Computed values

Formula; Symmetry; Theory; Result
F2IrO; Pca2_1; r2SCAN+rVV10; calculated layer band gap 0.00 eV
SnP2O6F2; P-3; r2SCAN+rVV10; "calculated layer band gap 5.62 eV; calculated layer least direct gap 5.86 eV; calculated layer band gap with spin-orbit coupling 5.63 eV"
Cu2ZrTe3 (copper zirconium telluride); P2_1/m; r2SCAN+rVV10; "calculated layer band gap 0.12 eV; calculated layer least direct gap 0.13 eV; calculated layer band gap with spin-orbit coupling 0.12 eV"
Bi2O10Te2W; C2/c; HSE06; calculated layer band gap 4.20 eV
GeOSe; P21/c; HSE06; calculated layer band gap 3.78 eV
diboron trisulfide; P2_1/c; HSE06; calculated layer band gap 3.72 eV
InGa2PaCl8; P2/m; HSE06; calculated layer band gap 2.24 eV
BrCa2Cl3; R-3m; r2SCAN+rVV10; "calculated layer band gap 5.99 eV; calculated layer least direct gap 5.99 eV"
GST427; R-3m; HSE06; calculated layer band gap 0.80 eV
Nb3Te2; I4/mmm; r2SCAN+rVV10; calculated layer band gap 0.00 eV
O9Te4; R-3; HSE06; calculated layer band gap 4.18 eV
ScSnSe3 (scandium tin selenide); Cmc2_1; r2SCAN+rVV10; calculated layer band gap 0.00 eV
C7H4BClF3KO; P2_1/c; HSE06; calculated layer band gap 4.22 eV
C14H7NaO8; P-1; HSE06; calculated layer band gap 2.84 eV
GdYBr6 (gadolinium yttrium bromide); C2; HSE06; calculated layer band gap 5.17 eV
BrIn2S; C2/m; HSE06; calculated layer band gap 2.94 eV
cobalt dibromide; P-3m1; HSE06; calculated layer band gap 3.53 eV
germanium(II) oxide; Pmn2_1; r2SCAN+rVV10; "calculated layer band gap 3.23 eV; calculated layer least direct gap 3.35 eV"
K8PuO6; R-3; r2SCAN+rVV10; "calculated layer band gap 0.00 eV; calculated layer gap of one spin 2.02 eV"
germanium monoselenide; R-3m; HSE06; calculated layer band gap 3.03 eV
In(SeH)Se; Cc; HSE06; calculated layer band gap 1.89 eV
InCrS3 (indium chromium sulfide); P2_1/m; HSE06; calculated layer band gap 2.18 eV
SrAsSe2F; P4/nmm; HSE06; calculated layer band gap 0.41 eV
Br4S9V4; P4/nmm; r2SCAN+rVV10; calculated layer band gap 0.94 eV